First-principles data

Calculations on a nearest-neighbor Cl_O–F_i pair in monoclinic zirconium(IV) oxide (charge -1, spin 1/2, on the O site with 3 Zr at a mean 2.09 Å, about C1 symmetry, nucleus: Zr with 6 O at 2.12 to 2.30 Å and 1 Cl at 2.48 Å, with the most spin) with HSE06 hybrid DFT (remark: not checked against measurements) yield a quadrupole coupling eQVzz/h of ⁹¹Zr of -27.9 MHz and a field-gradient asymmetry η of 0.66.